Within r2SCAN, an O atom (bonded to 4 In; 3.81 Å from the defect) at an O vacancy (charge 0; the missing O was bonded to 1 In, 1 Ga and 2 Zn; nearest metals Ga at 1.6 Å, Zn at 1.9 Å, Zn at 2.5 Å, In at 2.5 Å and Ga at 3.5 Å) in amorphous InGaZnO4 quenched at 3 K/ps (remark: not checked against measurements; a learned potential made the glass; with the core hole its sign may differ) is found to have an O 1s XPS binding energy shift (initial-state approximation) referenced to the mean of all O sites in the defect-free film of 0.68 eV and an O 1s binding energy shift without final-state effects, relative to the same atom in the absence of the defect of -0.10 eV.